Calculated properties

Nb2O3F3 [R-3m]
functional: DFT (r2SCAN)
crystallographic density D_x: 3.87 g/cc
decomposition energy (negative if stable): -30 meV atom⁻¹
E_coh: 6.14 eV/atom
electronic DOS g(E_F): 0.31 per eV per atom

2H-SnS2 [P-3m1]
functional: DFT (r2SCAN)
crystallographic density D_x: 4.14 g/cc
decomposition energy (negative if stable): -82 meV atom⁻¹
E_coh: 3.55 eV/atom
experiment: density = 4.5 g/cm³ (288 to 298 K), cohesive energy = 3.49 eV per atom (heats of formation)

GaHf2(CN2)N3 [P-6m2]
functional: DFT (r2SCAN)
crystallographic density D_x: 7.80 g/cc
decomposition energy (negative if stable): 134 meV atom⁻¹
E_coh: 6.27 eV/atom

KTa2RuTe3 [Pm]
functional: vdW-DF3-opt2
crystallographic density D_x: 7.91 g/cc
decomposition energy (negative if stable): 17 meV atom⁻¹
electronic DOS g(E_F): 0.25 per eV per atom

Zn4ZrMo6N12 [P312]
functional: r²SCANh
crystallographic density D_x: 7.70 g/cc

YRhC [P42/mmc]
functional: DFT (r2SCAN)
crystallographic density D_x: 6.85 g/cc
decomposition energy (negative if stable): 69 meV atom⁻¹
E_coh: 6.25 eV/atom
electronic DOS g(E_F): 0.48 per eV per atom

Ba2Sn3O8 [R-3m]
functional: DFT (r2SCAN)
crystallographic density D_x: 5.92 g/cc
decomposition energy (negative if stable): 106 meV atom⁻¹
E_coh: 5.03 eV/atom

Ga9ON7 [P3m1]
functional: DFT (r2SCAN)
crystallographic density D_x: 5.96 g/cc
decomposition energy (negative if stable): 152 meV atom⁻¹
E_coh: 4.24 eV/atom
electronic DOS g(E_F): 0.10 per eV per atom

TlCuZnI4 [I222]
functional: DFT (r2SCAN)
crystallographic density D_x: 5.41 g/cc
decomposition energy (negative if stable): 22 meV atom⁻¹
E_coh: 2.35 eV/atom

LaCoBN [P4/nmm]
functional: DFT (r2SCAN)
crystallographic density D_x: 7.24 g/cc
decomposition energy (negative if stable): 21 meV atom⁻¹
E_coh: 5.88 eV/atom
electronic DOS g(E_F): 0.19 per eV per atom

CaAlO(BO3) [Pccn]
functional: DFT (r2SCAN)
crystallographic density D_x: 2.61 g/cc
decomposition energy (negative if stable): 10 meV atom⁻¹
E_coh: 6.46 eV/atom

Cu4GeO4 [I-4m2]
functional: r²SCAN+U
crystallographic density D_x: 5.15 g/cc
decomposition energy (negative if stable): 98 meV atom⁻¹

K5AlO4 [Pbca]
functional: DFT (r2SCAN)
crystallographic density D_x: 2.57 g/cc
decomposition energy (negative if stable): -17 meV atom⁻¹
E_coh: 3.81 eV/atom

Y2SbTe3 [P-4m2]
functional: r²SCAN+rVV10
crystallographic density D_x: 6.65 g/cc
decomposition energy (negative if stable): 55 meV atom⁻¹
E_coh: 4.52 eV/atom

NiGeS [P213]
functional: r²SCAN+rVV10
crystallographic density D_x: 6.17 g/cc
decomposition energy (negative if stable): 20 meV atom⁻¹
E_coh: 4.44 eV/atom

VO2 [I4/m]
functional: DFT (r2SCAN)
crystallographic density D_x: 3.83 g/cc
decomposition energy (negative if stable): 79 meV atom⁻¹
E_coh: 6.01 eV/atom
experiment: VO2 (monoclinic, P21/c): cohesive energy = 5.9241 eV per atom (0 K); VO2 (monoclinic, P21/c): density = 4.65 g/cm³ (X-ray density)